DFT results

According to r2SCAN, PtRhSiTh (#63) has a formation energy per atom of -1.3 eV/atom. At the r2SCAN level, Zn2WPN5 (Cc) shows a formation energy per atom of -0.4 eV/atom. According to r2SCAN, BGa$_{2}$H$_{12}$Li$_{3}$ (#13) has a formation energy per atom of -0.2 eV/atom. At the r²SCAN+rVV10 level, Be$_{3}$CuS$_{4}$ (#115) shows a formation energy per atom of -1.0 eV/atom. At the r²SCAN+U level, Co$_{2}$F$_{6}$Rb (#129) shows a formation energy per atom of -2.4 eV/atom. At the r²SCAN+rVV10 level, P-Cu$_{2}$S$_{4}$W shows a formation energy per atom of -0.5 eV/atom. According to r2SCAN, PrCuGa (Imm2) has a formation energy per atom of -0.5 eV/atom. According to optB86b-vdW, S$_{4}$SiZr (#121) has a formation energy per atom of -0.9 eV/atom. According to r2SCAN, La4Mn3O12 (R-3) has a formation energy per atom of -2.9 eV/atom. At the r²SCAN+U level, CsF$_{3}$Ni (#221) shows a formation energy per atom of -2.6 eV/atom. According to r2SCAN, Al$_{4}$CaIrSi$_{2}$ (#123) has a formation energy per atom of -0.6 eV/atom. At the r²SCAN+rVV10 level, Bi$_{2}$La$_{2}$Pb$_{2}$Pt$_{3}$ (#156) shows a formation energy per atom of -0.8 eV/atom.